Simulation summary

HSE06 predicts that TiTaAl (P6$_3$/mmc, #194) has a ΔE$_f$ of -0.37 eV/atom.

r2SCAN predicts that Rb4AuCl3 (Pm-3m) has a ΔE$_f$ of -1.71 eV/atom.

r2SCAN+D3(BJ)-ATM gives CsRb2MgI5 (Immm) a ΔE$_f$ of -1.76 eV/atom.

When Li2WO4 (hexagonal, R-3) is measured, the formation enthalpy is -1603.7 kJ/mol (298 K). PBEsol gives Li$_2$WO$_4$ (Fd$\bar{3}$m, #227) a ΔE$_f$ of -2.27 eV/atom.

r2SCAN predicts that Sn$_3$S$_2$Se$_4$ (Cm, #8) (remark: doubtful: it includes the strain energy of another functional's geometry) has a ΔE$_f$ of -0.45 eV/atom.

mBEEF predicts that Cr$_2$AlB (P6$_3$/mmc, #194) has a ΔE$_f$ of 0.08 eV/atom.

r2SCAN+rVV10 gives FrPtH (Cmcm, #63) a ΔE$_f$ of -0.29 eV/atom.

r2SCAN+D3(BJ)-ATM gives CsIn$_2$ (Imma, #74) a ΔE$_f$ of -0.21 eV/atom.

PET-OMat-S (machine-learned potential) predicts that Ca4BiSe2I (I4/mmm) has a ΔE$_f$ of -1.52 eV/atom.

OFR2 gives SrMgAu$_2$Sn (I$\bar{4}$m2, #119) a ΔE$_f$ of -0.63 eV/atom.

HSE06 gives ZrIrRhNi (Pmmm) (remark: doubtful: it includes the strain energy of another functional's geometry) a ΔE$_f$ of -0.71 eV/atom.

PET-MAD-S 1.6 (machine-learned potential) predicts that MgGeN2 (R3m) has a ΔE$_f$ of -0.54 eV/atom.